First-principles data

crystal; symmetry; case; method; remark; result
copper (Cu); Fm3̄m, no. 225; (111) cleavage with Y replacing Cu atoms at the fracture plane, 4.52 Y atoms/nm² (1 per 4 primitive surface cells), charge-neutral supercell, cleaved between atomic layers 2.06 Å apart, Y on the relaxed cleavage surface; r²SCAN; -; workfunction (of the face with Y) 2.25 eV
clean (110) surface of tungsten; -; "dicarbonyl(methylcyclopentadienyl)(nitrosyl)molybdenum adsorbed on a full inhibitor layer of (dimethylamino)trimethylsilane (bound by SiMe3(NMe2) → SiC5H14N* + ½ H2; 2.0 per nm²), supercell area of 1.48 nm²"; optB88-vdW//r²SCAN+rVV10; not checked against measurements; E_ads of the molecule (negative = bound) -0.77 eV
a-SiO₂ in the dried state (surface concentration of free OH: 1.4/nm²) with Si sites that are strained and exposed; -; "reaction [C4H9S]* + HfCl4 → Cl* + [C4H9S]HfCl3 at a full inhibitor layer of butanethiol (bound by BuSH → C4H9S* + H*; 0.7 per nm²), 1.45 nm² supercell, gas pressure 10 Pa"; transition-state theory on HSE06-D3(BJ)//r²SCAN+rVV10; "not checked against measurements; one patch of a glass that a learned potential made; the slab has a lower form; with estimated vibrations"; "lg(r_net / s⁻¹) per site, competing pathways excluded, T = 150 °C -6.5; lg(r_net / s⁻¹) per site, competing pathways excluded, T = 250 °C -5.2; lg(r_net / s⁻¹) per site, competing pathways excluded, T = 350 °C -4.5"
ordered Hf₀.₅Zr₀.₅O₂; Pc, no. 7; N dopant on an O site (N_O), polar orthorhombic phase, Hf and Zr in alternate (001) planes, charge 0, spin 1/2, on the O site with 2 Hf and 1 Zr at a mean 2.11 Å, about C1 symmetry, nucleus: Zr with 6 O at 2.04 to 2.29 Å and 1 N at 2.20 Å, 2.2 Å from the atom with the most spin; r²SCAN on HSE06 geometries; "this charge is never the stable one; the isotropic part lacks core polarization; in a test radical the isotropic part was over 25% off the all-electron value"; b(⁹¹Zr) (axial hf coupling, A∥ = a + 2b) -0.67 MHz
surface-bound SiF₃CH₃ on silicon-terminated NiSi₂(111); -; -; rev-vdW-DF2; -; "change in zero-point vibrational energy (ZPVE) upon adsorption 0.01 eV; Bader charge on the adsorbate (net) -0.05 e; work function change upon adsorption at one adsorbate per 1.15 nm² 0.05 eV; ω_max of the adsorbate (harmonic) 3037 cm-1"
cubic Y2O3; Ia-3; N on O's site; DD-RSH-CAM; this method missed its lab check on levels; "zero-phonon line (ZPL) for hole capture at q = -1 3.66 eV; d_FC (hole capture, initial charge state -1) 1.18 eV; average vibrational quantum for hole capture by a center of charge -1 54 meV; lower bound to the Huang-Rhys S factor for hole capture at a centre in charge state -1 22.0; classical hole capture barrier (q = -1) 1.31 eV; PL band maximum ħω_max for radiative capture of a VBM hole in charge state -1 2.49 eV"
RuO(Me-amd)* → RuO* + Me-amd* over Ru(0001); -; Me-amd: N,N'-dimethylacetamidinate; harmonic transition-state theory on optB88-vdW//rev-vdW-DF2; the same calculation in rev-vdW-DF2 missed its lab check on barriers; "base-10 logarithm of the forward reaction rate constant in s⁻¹ at 200 °C 9.4; base-10 logarithm of the forward reaction rate constant in s⁻¹ at 300 °C 10.3; base-10 logarithm of the forward reaction rate constant in s⁻¹ at 400 °C 10.8; log10 of the site-normalized backward rate constant in s⁻¹ at unit coverages, 300 °C 9.1"
polar orthorhombic (Pca21) ZrO2 with Si on 6.25% of the cation sites and uncompensated vacancies on 1.56% of the O sites; -; stress-free, one quasi-random Zr30Si2O63 cell; HSE; not checked against measurements; "unit-cell parameter a 5.291 angstrom; b-axis lattice parameter 5.040 angstrom; unit-cell dimension along the c axis 5.049 angstrom"
elementary step BH₂N(C(CH₃)(NCH₃))(CH₃)* → BH₂* + Me-amd* on the (111) surface of nickel; -; Me-amd: N,N'-dimethylacetamidinate; RPBE//rev-vdW-DF2; -; "intrinsic activation energy of the surface step, from the adsorbed reactant 0.82 eV; apparent activation barrier, referenced to the gas-phase reactant 0.31 eV"
copper dialuminide (CuAl₂); I4/mcm, no. 140; interstitial O-O pair, θ-phase supercell with 96 sites, d(O–O) = 4.83 Å, no host neighbors in common, O–Al CN = 4 for each O; r²SCAN; leaves out electrons at density maxima between the atoms; Bader charge on O -1.83 e
gas-phase reaction Se(tBu)2 → Se(tBu) + tBu; -; -; CCSD(T)//PBE0-D3(BJ); -; reaction enthalpy for bond cleavage at 298 K 242.9 kJ mol⁻¹
gas-phase dissociative ionization e⁻ + i-C3F7I → CF3CICF3 + F⁺ + 2 e⁻; -; parent molecule: heptafluoro-2-iodopropane; ωB97M-V//ωB97X-D3(BJ); -; thermodynamic threshold energy at 0 K 21.88 eV
gas-phase dissociation RhCp(CO)(CNMe)⁻ → RhCp(CNMe)⁻ + CO; -; CNMe: methyl isocyanide; ωB97M-V//ωB97X-D3(BJ); not checked against measurements; D(0 K) 1.21 eV
lead zirconium oxide (PbZrO₃); Pbam, no. 55; Ta dopant on a Pb site (Ta_Pb), Wyckoff letter h, multiplicity 4, 8-fold coordinated by O, mean bond length 2.73 Å; HSE; this charge state isn't settled; "d_min(Ta–O), q = +3 1.94 angstrom; displacement of Ta from the lattice site in charge state +3 0.48 angstrom; d_min(Ta–O), q = +1 1.93 angstrom; displacement of Ta from the lattice site in charge state +1 1.48 angstrom; d_min(Ta–O), q = -1 2.08 angstrom; displacement of Ta from the lattice site in charge state -1 0.95 angstrom"
chlorine incorporated in place of oxygen in an amorphous oxide of In, Ga and Zn in the atomic ratio 10:1:1; -; mean over sites, E_F = E_c, versus ½Cl₂ and ½O₂; HISS; "a learned potential made the glass; not checked against measurements; the sites that gave a value needn't be typical; some sites trap no further electrons; some of its traps are shallow in r2SCAN, and may ionise in a larger cell"; ΔE_f (charge -1) 2.81 eV
near-interface V_O at the cation-terminated In₀.₅Ga₀.₅As(001)/Al₂O₃ interface; -; 5.8 Å into the amorphous Al2O3 from interface 2, the lower cation-terminated (001) face of In0.5Ga0.5As against Al2O3, at a site bonded to 3 Al; r²SCAN; "one site in one model; a nearby site is lower; a lower state of another sort isn't counted; not converged with the cell's size; a lower structure may be missing; the same calculation in HSE06 missed its lab check"; effective Hubbard correlation energy U of the defect at charge +1 0.25 eV
[Sc(H₂O)₇]³⁺(aq); -; capped octahedral, singlet; ωB97M-V/SMD//B3LYP-D4 with 12 explicit outer waters; -; mean sum of IAO partial charges on the outer water molecules 0.90 e
fcc Ir(111)/O/fcc Ir(111) junction with 15.6 O atoms per nm²; -; bottom to top, close-packed rows parallel, leads twinned; r²SCAN; "an idealized interface; a lower structure may exist"; "mean net Bader charge on interlayer O -0.84 e; d_min(O-Ir) 1.98 angstrom"
Ga-Zn-O in the amorphous phase (Ga:Zn at. ratio 5:1); -; "Ga atom (bonded to 5 O; to 4 O without the defect; 3.61 Å from the defect) at an O vacancy (charge +2; the missing O was bonded to 4 Ga; nearest metals Ga at 1.9 Å, Ga at 2.1 Å, Ga at 2.2 Å, Ga at 2.4 Å and Ga at 3.6 Å)"; HSE06 on r²SCAN geometries; "such values missed their lab check; a learned potential made the glass; the sign means little, as η is near 1"; ⁷¹Ga quadrupolar coupling constant C_Q -15.9 MHz
AlMe2Cl on the clean, unpassivated InP(110) surface; -; intact molecule, surface coverage 0.68 nm^-2; r²SCAN+rVV10; -; "d_min(Cl_ads-In_surf) 2.65 angstrom; d_min(Al_ads-P_surf) 2.44 angstrom; largest-magnitude change in Al-Cl bond length on adsorption (signed) 0.168 angstrom; largest-magnitude change in Al-C bond length on adsorption (signed) 0.046 angstrom"
β-Si3N4(0001) with 6.0 NH2 and 6.0 NH per nm², then modified (added HCl: 2.7 per nm²); -; recoil ejection of NH4 from the surface, kick along the outward normal to the group NH4 as a whole, which has no covalent bonds to the surface and whose N lies 1.01 Å below the highest atom, 1.50 nm² cell at 0 K; r²SCAN molecular dynamics; "not checked against measurements; it's an ion on the surface but leaves neutral, so this includes moving an electron; the threshold for a recoil of one of its atoms alone could be quite different"; "recoil energy threshold 5.81 eV; ratio of the recoil energy threshold to the removal energy with atoms held fixed 1.02"
free-standing (101) slab of polar orthorhombic (Pca21) HfO₂ with 4 cation layers; -; polar axis along c, 3 H₂O adsorbed on each surface and 1 H⁺ transferred from the positive to the negative surface per 36 Å² cell; r²SCAN+rVV10; not checked against measurements; "effective coordination number (ECoN) of cation layer 1 from the positive polar face 6.2; effective coordination number (ECoN) of cation layer 2 from the positive polar face 7.2; effective coordination number (ECoN) of cation layer 3 from the positive polar face 6.9; effective coordination number (ECoN) of cation layer 4 from the positive polar face 6.5"
ordered Ge₀.₂₅Si₀.₇₅; P4̄m2, no. 115; Cr dopant on a Ge site (Cr_Ge), ordered phase of the alloy; HSE; this method missed its lab check on levels; "zero-phonon line (ZPL) for hole capture at q = -1 0.69 eV; d_FC (hole capture, initial charge state -1) 0.14 eV; average vibrational quantum for hole capture by a center of charge -1 28 meV; lower bound to the Huang-Rhys S factor for hole capture at a centre in charge state -1 5.1; classical hole capture barrier (q = -1) 0.52 eV; PL band maximum ħω_max for radiative capture of a VBM hole in charge state -1 0.55 eV"
surface reaction CH₃C(CH₂)N_ads → CH₃C(CH)N_ads + H_ads on CoSi(100), Co/Si termination; -; -; rev-vdW-DF2; this method missed its lab check; intrinsic activation energy of the surface step, from the adsorbed reactant 0.61 eV
bixbyite indium sesquioxide; -; defect pair of H in an interstitial position and the O self-interstitial (Hᵢ–Oᵢ), 0 charge state, S = 1/2, symmetry close to C1; HSE; this charge is never the stable one; "net unpaired spin on all hydrogen atoms combined 0.00 electrons; net unpaired spin on all indium atoms combined -0.02 electrons; net unpaired spin on all oxygen atoms combined 1.02 electrons"
gaseous PPhCl2⁻; -; doublet, anion of: dichloro(phenyl)phosphine; ωB97X-D3(BJ); -; zero-point energy E_ZP 2.534 eV
4H-silicon carbide; -; Mo in an interstitial position (Moᵢ), total magnetic moment 1 μB for q = +1 and 0 μB for q = 0; HSE; such energies were too low in their lab check; "vertical emission energy for radiative electron capture at charge state +1 0.88 eV; vertical optical ionization energy, electron to the conduction band, initial charge state 0 1.64 eV; vertical emission energy for radiative hole capture at charge state 0 1.50 eV; Franck-Condon photoionization energy for hole release from charge +1 2.26 eV"
clean Si(001)-(2×1) under −1.5% biaxial strain; -; reaction Pb (adatom) + Si (top layer) → Pb (top layer) + Si (adatom) (incorporation of an adatom), surface supercell of 2.29 nm²; RPBE//r²SCAN+rVV10; not checked against measurements; incorporation energy ΔE (exothermic negative) 0.43 eV
gallium(III) nitride (GaN); -; Fe dopant on a Ga site (Fe_Ga), charge 0, spin 5/2, about C3v symmetry, nucleus: N with 3 Ga at 1.94 to 1.95 Å and 1 Fe at 1.96 Å, 1.96 Å from the atom with the most spin, mean of 3 alike; r²SCAN on HSE06 geometries; in a test radical the isotropic part was over 25% off the all-electron value; "¹⁴N isotropic hyperfine coupling constant 6.00 MHz; nitrogen-14 anisotropic hyperfine parameter (A∥ − a)/2 1.05 MHz"
In-Zn-O in the amorphous phase (In:Zn at. ratio 1:3); -; "O atom (bonded to 1 In and 3 Zn; 3.75 Å from the defect) at an O vacancy holding two H (charge +2; as one H on metal and a hydroxyl; the missing O was bonded to 1 In and 3 Zn; nearest metals Zn at 2.0 Å, Zn at 2.3 Å, Zn at 2.4 Å, In at 2.4 Å and Zn at 3.2 Å)"; LAK on r²SCAN geometries; "such values missed their lab check; a learned potential made the glass"; ¹⁷O quadrupole coupling constant (C_Q) 1.89 MHz
alpha-arsenic(III) selenide; -; Ti dopant on an As site (Ti_As), Wyckoff position 4e, coordinated by 3 Se at 2.42 Å on average; HSE; this charge state isn't settled; "d_min(Ti–Se), q = +1 2.34 angstrom; displacement of Ti from the lattice site in charge state +1 0.50 angstrom; d_min(Ti–Se), q = 0 2.44 angstrom; displacement of Ti from the lattice site in charge state 0 0.41 angstrom; d_min(Ti–Se), q = -2 2.44 angstrom; displacement of Ti from the lattice site in charge state -2 0.68 angstrom"
a-InGaZnO₄ (low density, 5.24 g/cc); -; "In atom (bonded to 6 O; 3.40 Å from the defect) at interstitial H (charge +1; as a hydroxyl; nearest metals Ga at 2.5 Å, Zn at 2.7 Å, In at 2.9 Å, Ga at 3.0 Å and In at 3.0 Å)"; LAK on r²SCAN geometries; "such values missed their lab check, which had only other elements; a learned potential made the glass"; ¹¹⁵In quadrupolar coupling constant C_Q 312 MHz